DFT results

crystal & system & method & remark & harmonic vibrational frequency [1/cm] \\
\hline
α-cristobalite SiO$_{2}$(101) with a single-silanol density of 4.9 nm⁻² & band of the bend of SH bonded to Hf (mixed with the bend of OH bonded to Hf and Si; one mode per cell) at the reacting site after the step O-Hf(OMe)3* + H2S → O-Hf(OMe)2(SH)* + MeOH (earlier: Hf(OMe)4 monomer binds at O-H and loses OMe as MeOH), 1.6 nm² surface cell & r²SCAN+rVV10 & such values missed their lab check in r2SCAN+rVV10; the product may have lower forms; less sure, as it couples to atoms that were held & 535 \\